First-principles data

We ran RPBE//rev-vdW-DF2 on the reaction MoCp(CO)(NO)* → MoCp(NO)* + CO* on Mo(321) and found that its activation energy from the adsorbed reactant is 0.54 eV.
When the reaction AlH(CH3)2* → AlH(CH3)* + CH3* on Al/Co-terminated CoAl(110) precovered with 6.6 CH3 per nm² (0.91 nm² cell) is calculated with r2SCAN+rVV10//rev-vdW-DF2 (remark: the same calculation in rev-vdW-DF2 missed its lab check on clean surfaces' barriers; the layer rearranges into a higher form than its reference, and a lower one may exist; the saddle has no imaginary mode on a rigid slab; the energy of spin polarization is rev-vdW-DF2's; the slab's lower magnetic state isn't used), the activation energy from the adsorbed reactant is 1.12 eV and the reverse activation barrier from the separately adsorbed products is 0.82 eV.
We ran rev-vdW-DF2 on the reaction CH* → C* + H* on Al-terminated γ-TiAl(110) precovered with 15.3 Al per nm² (1.37 nm² of surface per periodic cell) (remark: this method missed its lab check on clean surfaces' barriers) and found that its activation energy from the adsorbed reactant is 1.54 eV, its reverse activation barrier from the separately adsorbed products is 1.80 eV and its transition-state destabilisation relative to the clean surface, both energies referenced to the gas (positive = less stable) is 0.79 eV.
When the reaction Al(CH3CH(CH2)CH3)2(iPr-amd)* → Al(CH3CH(CH2)CH3)(iPr-amd)* + CH3CH(CH2)CH3* on Al-terminated NiAl(100) (iPr-amd: N,N'-diisopropylacetamidinate) is calculated with r2SCAN+rVV10//rev-vdW-DF2 (remark: the same calculation in rev-vdW-DF2 missed its lab check), the activation energy from the adsorbed reactant is 0.64 eV and the transition-state energy relative to the gas-phase reactant is -1.64 eV.
When the surface reaction CHCHNH_ads → CHCHN_ads + H_ads on NiSi(010) terminated by both Ni and Si atoms (axis convention b < a < c) is calculated with optB88-vdW//rev-vdW-DF2 (remark: the same calculation in rev-vdW-DF2 missed its lab check), the activation energy from the adsorbed reactant is 1.17 eV.
When SiBr2I2* scission to SiBr2I* + I* on Si-terminated ZrSi2 (021) (axis convention c < a < b) is calculated with optB88-vdW//rev-vdW-DF2 (remark: the same calculation in rev-vdW-DF2 missed its lab check), the activation energy from the adsorbed reactant is 0.00 eV and the transition-state energy relative to the gas-phase reactant is -0.97 eV.
We ran RPBE//rev-vdW-DF2 on the reaction Ir(C2H4)2(Cp)* → Ir(C2H4)(Cp)* + C2H4* on Ir(211) precovered with 5.5 H per nm² (1.82 nm² cell) (remark: an adsorbate's ring lies on the surface, and has nearly left its metal) and found that its activation energy from the adsorbed reactant is 0.36 eV.
We ran rev-vdW-DF2 on dissociation of adsorbed Al(C2H5)Cl2 into adsorbed AlCl2 and C2H5 on Al/Cu-terminated η2-CuAl(001) (axis setting b < c < a) (remark: this method missed its lab check) and found that its activation energy from the adsorbed reactant is 0.62 eV and its transition-state energy relative to the gas-phase reactant is -1.52 eV.
We ran r2SCAN+rVV10//rev-vdW-DF2 on C2H5* → CH3CH* + H* on Rh(100) (remark: the same calculation in rev-vdW-DF2 missed its lab check) and found that its activation energy from the adsorbed reactant is 0.25 eV.
When SiCl4(ads) → SiCl3(ads) + Cl(ads) on Mo3Si(110) (Si termination, N precoverage 11.8 nm⁻²) (1.35 nm² of surface per periodic cell) is calculated with r2SCAN+rVV10//rev-vdW-DF2 (remark: the same calculation in rev-vdW-DF2 missed its lab check on clean surfaces' barriers; the surface itself rearranges; the layer rearranges into a lower form than its reference; the layer has a lower arrangement that the search missed; counts from the reactant's rearranged layer; may include a further rebuilding of the surface), the activation energy from the adsorbed reactant is 0.40 eV.
We ran rev-vdW-DF2 on breakdown of CCHCHCO already adsorbed on platinum (111) into CHCHC* and CO* (remark: this method missed its lab check) and found that its activation energy from the adsorbed reactant is 0.82 eV.
When the reaction Al(Me-amd)Cl* → AlCl* + Me-amd* on Al/Cu-terminated θ-CuAl2(101) (Me-amd: N,N'-dimethylacetamidinate) is calculated with r2SCAN+rVV10//rev-vdW-DF2 (remark: the same calculation in rev-vdW-DF2 missed its lab check; the surface itself rearranges; DFT didn't follow the whole path), the activation energy from the adsorbed reactant is 0.61 eV.